Simulation summary

At the r2SCAN+rVV10 level, iPrOH adsorbed on α-cristobalite SiO2(101) with 4.9 Si-CH3 per nm² (coverage 0.61 per nm², intact) shows a deformation energy of the substrate of 0.04 eV, an adsorbate preparation energy of 0.01 eV, an interaction energy of the strained adsorbate and surface in the distortion/interaction analysis of -0.50 eV and a non-local van der Waals contribution to the adsorption energy of -0.24 eV.

At the r2SCAN+rVV10 level, MoCl5 adsorption on NH2- and H-covered Si(100)-2×1, one NH2 and one H per dimer, all NH2 on the same side of the row (molecular adsorption, coverage 0.85 nm⁻²) (remark: partly dissociated, with a bond stretched by over 18%; a bond of the surface opens) shows a deformation energy of the substrate of 1.69 eV, an adsorbate preparation energy of 2.04 eV, an interaction energy of the strained adsorbate and surface in the distortion/interaction analysis of -5.53 eV, a non-local van der Waals contribution to the adsorption energy of -0.58 eV, a zero-point vibrational energy difference upon adsorption of 0.01 eV and a highest harmonic wavenumber of the adsorbate of 484 cm^-1.